First-principles data

compound; space group; case; method; Eg (r2SCAN+U starting point of G0W0) [eV]
orthorhombic Pd3CuO4; #53; start: r²SCAN+U; DFT (r²SCAN+U); 0.24
orthorhombic Pt2CuCaO6; #65; start: r²SCAN+U; DFT (r²SCAN+U); 0.66